First-principles data

formula, symmetry, functional, formation energy per atom [eV atom⁻¹]
SnTi3C2Se2, "P3m1, #156", MS-PBEl, -0.63